[SevenNet-0 (machine-learned potential)] LuScNb2O8 [P2]: GH = 50.07 GPa, VRH-averaged elastic modulus E = 134.7 GPa, max. Γ phonon freq. (computed cell) = 771.0 cm^-1, ν_VRH = 0.345, longitudinal wave velocity of the polycrystalline aggregate = 5.962 km/s, vt (polycrystal) = 2.902 km/s
[HISS] rubidium sodium gold antimonide (Rb3Na2AuSb2) [R-3m]: theoretical energy band gap = 1.58 eV
[PET-OMat-S (machine-learned potential)] Sc4GaC2Bi [P-6m2]: lowest q = 0 optical phonon frequency ν_opt (minus sign if imaginary) = 55.12 cm^-1
[SOGGA] LaNiO6I [P312]: net magnetization = 0.22 Bohr magnetons per atom
[DFT-HSE06] francium potassium aluminum chloride (Fr2KAlCl6) [Fm-3m], Na replacing K, substitution level 1/4 (remark: doubtful: it includes the strain energy of another functional's geometry): ΔE_sub = 0.47 eV
[DFT-r2SCAN] Sr2Rh3CuGa4 intermetallic [P-4m2]: unit-cell parameter a = 4.299 Å, length of lattice vector c = 10.24 Å
[DFT-PBEsol] Nb2CoIrPb2 intermetallic [P-4m2]: bulk elastic modulus = 165 GPa
[DFT-HSE06] Ta2WMo6, (100) film, about 12 Å thick (on the ordered crystal's own axes), with Co for the outermost Mo: theoretical energy band gap = 0.00 eV
[AM05] Cs2WBr6 [Fm-3m], (111) surface, 12.2 Å film: near-Fermi-level density of states (DOS, window half-width ≈ 0.2 eV) = 1.406 states/eV per atom
[DFT-HSE06] ordered CdS0.6Se0.4 [Immm], neutral S vacancy (site 2 of 2), 30-atom host supercell, chemical potentials taken from the elemental phases (remark: doubtful: it includes the strain energy of another functional's geometry): energy of formation = 2.56 eV
[DFT-PBEsol] TaNb2Si2Ge4 [P1]: near-Fermi-level density of states (DOS, window half-width ≈ 0.4 eV) = 0.329 states/eV per atom, GH = 127.5 GPa, VRH-averaged elastic modulus E = 306.2 GPa, max. Γ phonon freq. (computed cell) = 355.3 cm^-1, ΔE_mix vs. C222 TaNb2Ge6 and C222 TaNb2Si6 = 16.15 meV atom⁻¹, ν_VRH = 0.201
[r2SCAN+SOC] platinum copper telluride (PtCuTe4) [P2/m], neutral Cu vacancy, 48 atoms/cell: near-Fermi-level density of states (DOS, window half-width ≈ 0.4 eV) = 0.479 states/eV per atom
[PBEsol+DMFT] Ti3In2 intermetallic, thin (10-11)-oriented layer, thickness ≈ 8 Å, indexed as {411} in the underlying cubic cell: theoretical energy band gap = 0.00 eV
[DFT-r2SCAN] NbRuP [Pnma], (010) surface, 5.6 Å film: average nearest-neighbor distance = 2.395 Å, separation of the film's two opposite outermost atomic planes = 3.842 Å, minimum atomic pair distance r_min = 2.215 Å
[DFT (LDA)] Fe2ZnAl [I-4m2], (100) surface, 7.2 Å film (remark: doubtful: it includes the strain energy of another functional's geometry): γ_surf = 2.33 J/m²
[DFT-r2SCAN] InGa4As4Sb [Imm2]: ΔHf = -0.37 eV atom⁻¹
[r2SCAN+D3(BJ)] SbSe2 [C2/m], 2D sheet, thickness 1 layer: electron affinity = 3.90 eV
[r2SCAN+D3(BJ)] BaPdAg intermetallic [P-6m2]: near-Fermi-level density of states (DOS, window half-width ≈ 0.4 eV) = 0.341 states/eV per atom
[MEAM (force field)] Mn3Co7 intermetallic [P4/mmm] (remark: not the ground state): elastic constant C44 = 85.00 GPa, ν_VRH = 0.333, longitudinal wave velocity of the polycrystalline aggregate = 5.690 km/s, vt (polycrystal) = 2.846 km/s, Debye temperature from elastic constants = 423.9 K
[DFT-HSE06] Ni8InSn2 intermetallic [Immm], neutral In-on-Sn antisite defect, 33-atom host supercell, chemical potentials taken from the elemental phases (remark: doubtful: it includes the strain energy of another functional's geometry): energy of formation = 0.57 eV
[HSE03+SOC] ZrTaSi [P4/nmm], neutral Ta vacancy, 24-atom cell: near-Fermi-level density of states (DOS, window half-width ≈ 0.4 eV) = 0.459 states/eV per atom
[DFT (LDA)] ordered BaSe0.75Te0.25 [Pmmm]: GH = 23.52 GPa, VRH-averaged elastic modulus E = 59.68 GPa, ν_VRH = 0.269, longitudinal wave velocity of the polycrystalline aggregate = 3.753 km/s, vt (polycrystal) = 2.111 km/s, Debye temperature from elastic constants = 211.9 K
[DFT-r2SCAN] NaLi2CrO4 [I-42m], (100) surface, 7.5 Å film: workfunction = 4.66 eV
[HLE17] cadmium(II) oxide, thin (101)-oriented layer, ~10 Å thick, outermost Cd replaced by Zn: ionization potential (IP) = 7.09 eV
[DFT-r2SCAN] calcium gold aluminum germanide (Ca3AuAl3Ge2) [P31m], neutral Ca vacancy, 27 atoms/cell: mean radial displacement of the defect's first coordination shell (positive outward) = -0.051 Å, largest atomic shift in the host crystal = 0.153 Å
[WC] Pb4SnSe2Te3 [Imm2], neutral Se vacancy (site 1 of 2), 30 atoms/cell: theoretical largest spacing between adjacent energy levels near the Fermi level = 0.219 eV, theoretical ε(lowest unoccupied) − ε(highest occupied) = 0.219 eV
[rVV10] Ba3Au2In7 intermetallic [R-3m] (remark: doubtful: it includes the strain energy of another functional's geometry): ΔHf = -0.44 eV atom⁻¹
[BLYP+U] neodymium iridium phosphide (NdIrP) [I4_1md]: near-Fermi-level density of states (DOS, window half-width ≈ 0.2 eV) = 0.569 states/eV per atom, DOS spin polarization near EF = 6.15 %, largest atomic spin magnetic moment = 2.869 μ_B
[r2SCAN+rVV10] BaAgCrTe3 [P21/m]: theoretical ε(lowest unoccupied) − ε(highest occupied) = 0.158 eV
[DFT-HSE06] Sc3Sb2Te [C2/m], Mn substituting for Sb, 1 in 10: ΔE_sub = 5.92 eV
[DFT-r2SCAN] Hf6CuZn5 intermetallic [C2/m], neutral Hf-on-Zn antisite defect (site 3 of 3), 24-atom host supercell, chemical potentials taken from the elemental phases: energy of formation = 1.60 eV
[TASK] scandium chromium telluride (ScCr2Te4) [C2/m], (001) face, film thickness 12.2 Å: net magnetization = 1.01 Bohr magnetons per atom